Compound & Symmetry & Case & Method & Remark & Result \\
\hline
Au (gold) & Fm3̄m & substitutional Ge on the Au site at the (111) intrinsic stacking fault & r2SCAN (VASP) & - & relaxation volume Ω_rel in the bulk-like region distant from the fault 0.8 Å³ \\
vacant O site in amorphous In₂O₃ & - & EF at CBM, ½O₂ as reference state, 180-atom structure no. 4 & DD-PBE0 & a learned potential made the glass; not checked against measurements; corrected for the glass's own relaxation & E_f at the most stable site (q = 0) 2.35 eV \\
amorphous InZnO_x (In/Zn = 2/1) & - & In atom (bonded to 6 O at 2.13 to 2.25 Å), no defects, quench #2 & HSE06 on r2SCAN geometries & such values missed their lab check, which had only other elements; a learned potential made the glass & C_Q (e²qQ/h) of ¹¹⁵In 167 MHz \\
the aqueous equilibrium [Zn(H2O)6]²⁺ + NH3 ⇌ [Zn(NH3)(H2O)5]²⁺ + H2O & - & - & ωB97M-V/C-PCM//B3LYP-D4 with no outer waters & the same calculation in ωB97M-V/SMD missed its lab check & common logarithm of the equilibrium binding constant at 25 °C 5.3 \\
moncheite (platinum ditelluride) & - & cell and coordinates from the r²SCAN meta-GGA & LAK + Boltzmann transport with a constant mean free path & the same calculation in r2SCAN missed its lab check; without dispersion, so weakly bound layers or chains may lie too far apart & apparent charge-carrier density from the modulus of the mean Hall constant at 295 K 0.551 ×10²² cm⁻³; μH(295 K) per nm of mean free path 4.40 cm²/(V s) \\
the gas-phase reaction Al(CH3CH(CH2)CH3)2(EtCp) → Al(CH3CH(CH2)CH3)2 + EtCp & - & - & RPBE//PBE0-D3(BJ) & not checked against measurements & heat of reaction, ΔH, at 298 K 249.6 kJ mol⁻¹ \\
gaseous PtF6⁺ & - & quartet, cation of: platinum hexafluoride & ωB97X-D3(BJ) & - & Pt–F interatomic distance (central atom to ligand) 1.811 Å; minimum bond angle θ(F–Pt–F) 90 °; maximum bond angle θ(F-Pt-F) 180 ° \\
the reaction C2H5* + O* → CH3CH* + OH* on Cu(111) & - & - & rev-vdW-DF2 & - & breaking C-H bond distance at the TS 1.43 Å; H-O bond length in the transition state (forming bond) 1.25 Å; ν‡ (magnitude of the imaginary frequency, fixed slab) 1575 cm^-1; net charge on the adsorbate at the saddle point (Bader partitioning) -1.09 e; ZPVE correction to the forward barrier height -0.16 eV \\
dried amorphous SiO₂ substrate with exposed, strained silicon sites and 1.4 × 10¹⁴ free OH groups per cm² & - & Al atom (bonded to 3 Cl, and to O of the surface) of intact adsorbed AlCl3, adsorbate coverage of 0.69 per nm² & HSE06 ΔSCF on r2SCAN+rVV10 geometries & its lab check passed, but had no case like this; one small patch, and a learned potential made the glass; the surface is metastable, as it has a lower form; its calibration, in a metal, may not carry over; at best metastable, as a reacted form is lower & Al 2p3/2 core ionization energy (relative to the vacuum level of the surface with no adsorbate, calibrated using one experimental peak) 80.81 eV \\
crystalline InGaZnO₄ (R3m) at a substitutional Ce doping level of 1.4×10²¹/cm³ (Ga-site fraction 11.1%) & - & crystal with separate Ga and Zn layers, neutral dopants in a periodic supercell, undoped r2SCAN lattice parameters, without SOC & LAK on r2SCAN geometries & the same calculation in HSE06 missed its lab check; dopant states pin the Fermi level, so the carrier count is an estimate & theoretical Eg(doped) − Eg(undoped), taken between host-like band edges 0.113 eV \\
GeSi3 & P-4m2 & O on Ge's site, an ordered alloy & G0W0 from r2SCAN + r2SCAN relaxation energies & not converged with the cell's size; not checked against measurements & acceptor level (0/-) above Ev 0.86 eV \\
fluorine-on-oxygen substitutional defect in InGaZnO₄ (amorphous, low density, 5.24 g/cm³) & - & first shell of the O site before the defect is introduced: Ga at 1.82 Å, Zn at 1.90 Å, In at 2.11 Å & HSE06 (relaxed in HSE06) & a learned potential made the glass; not checked against measurements; one site in one model & reaction energy for filling the oxygen vacancy with ½F₂ (charge state 0 → +1, Fermi level at the CBM, negative if favorable) -4.04 eV; reaction energy for filling the oxygen vacancy with ½F₂ (charge state +2 → +1, Fermi level at the CBM, negative if favorable) -5.07 eV \\
gaseous NHF⁺ & - & singlet, cation of: fluorohydridonitrogen & r2SCAN-D4//ωB97X-D3(BJ) & a ground state's spin is unsure & electronic energy of the triplet state with respect to the singlet state -0.02 eV \\
Mo (molybdenum) & Im3̄m & free-standing (100) slab, 0.63 nm thick,, 4 atomic layers thick, top surface covered by an ordered nitrogen overlayer at 10.1 atoms nm⁻², T = 300 K, current ∥ [001] & RPBE on rescaled r2SCAN geometries & not checked against measurements; functionals differ widely on its moments & ballistic conductance per width G/W at -0.2 eV relative to the Fermi level 8.45 G₀/nm; ballistic conductance per width G/W at -0.1 eV relative to the Fermi level 9.77 G₀/nm; ballistic conductance per width G/W at +0.1 eV relative to the Fermi level 10.3 G₀/nm; ballistic conductance per width G/W at +0.2 eV relative to the Fermi level 10.5 G₀/nm \\
the reaction Al(C2H5)F* → Al(C2H5)* + F* on Al/Ni-terminated NiAl(110) & - & - & RPBE//rev-vdW-DF2 & the top lies below the separated reactants or products & barrier height from the adsorbed reactant to the transition state 0.61 eV \\
initially bare a-HfO₂ after replacement of 5.0 O/nm² with F (2 F per O replaced) & - & in-plane supercell area: 1.20 nm2 & r2SCAN+rVV10 & a rebuilt layer, which a real surface needn't reach; one patch of a glass that a learned potential made & E_vac(modified) − E_vac(unmodified), each relative to the potential deep in the slab 0.78 eV \\
β-Ga2O3 & C2/m & vacancy of Ga, on the Ga site with 4 O neighbours at a mean 1.84 Å, net spin 2 μB at charge +1 and 1 μB at charge 0 & DD-r2SCAN + one-dimensional multiphonon theory with HSE06 coupling & the same atoms are lower as another defect; one charge is never the lowest (negative U); from an extrapolated curve; other routes probably dominate; such values missed their lab check badly, and real capture can be far faster & direct MPE electron capture cross section at 300 K (initial charge +1) 2e-20 cm² \\
two-atom system of uncharged Sr and I in free space & - & collision: head-on, energy: CM frame, electronic state: lowest found & scalar-relativistic PBE0 & not checked against measurements & r_min(E = 1000 eV) 0.702 Å; r_min(E = 3000 eV) 0.4939 Å \\
clean (101̄0) facet of wurtzite-structure ZnO & - & reaction Zn* + B(CH3)3(g) → [1 B in Zn's place, with 1 CH3 adsorbed]* + Zn(CH3)2(g) at a top Zn atom (originally bonded to 3 O), in-plane supercell area: 1.34 nm2 & HSE06-D3(BJ)//r2SCAN+rVV10 & not checked against measurements & calculated reaction energy of the conversion reaction -0.75 eV \\
gas-phase ion-pair formation e⁻ + GeMeBr → GeMe⁺ + Br⁻ + e⁻ & - & - & CCSD(T)//ωB97X-D3(BJ) & not checked against measurements & thermochemical threshold Eth(0 K) 7.28 eV \\
gas-phase reaction Se(OMe)2 → Se(OMe) + OMe & - & - & ωB97M-V//PBE0-D3(BJ) & not checked against measurements & bond dissociation energy at 298 K (as an enthalpy) 233.7 kJ mol⁻¹; Gibbs free energy of reaction at 298 K and 1 bar 183 kJ mol⁻¹; Gibbs free energy of reaction at 500 K and 1 bar 147 kJ mol⁻¹; Gibbs free energy of reaction at 700 K and 1 bar 113 kJ mol⁻¹ \\
gaseous MoCp(allyl)(CO)2⁺ & - & doublet, cation of: (allyl)dicarbonyl(cyclopentadienyl)molybdenum & ωB97X-D3(BJ) & - & Hirshfeld spin population on the allyl ligand 0.08; Hirshfeld spin population ρs of each carbonyl 0.09 \\
SiO2 on Si0.5Ge0.5(001) strained to Si & - & mean line of the regular Si atoms inside the Si0.5Ge0.5 in a stack & PBEsol on HSE06 geometries & one small model of the interface; the alloy is an ordered stand-in; the frozen core made Si's shifts 12% too large in test molecules & standard deviation of per-atom Si 2p shifts in the initial-state approximation 0.07 eV \\
gas-phase DEA reaction AlH₂Br + e⁻ → AlHBr⁻ + H & - & - & r2SCAN-D4//ωB97X-D3(BJ) & not checked against measurements & thermochemical threshold Eth(0 K) 1.84 eV \\